Simulation summary

| compound | case | functional | remark | initial-state contribution to the O 1s core-level shift relative to the substrate peak [eV] |
|---|---|---|---|---|
| α-cristobalite SiO2(101) with 4.9 single silanols per nm² | surface O atom (bonded to H, and to F of the adsorbate; accepting an H bond from O, donating an H bond to O; 1.0 Å above the adsorbate-free surface's top heavy atom) beside reacted F2 (split into F (on Si) and FHO (with OH from the slab, with no bond to the surface)), coverage 0.61 per nm² | r2SCAN ΔSCF on r2SCAN+rVV10 geometries | its lab check passed, but had no case like this; other products may be lower | 2.09 |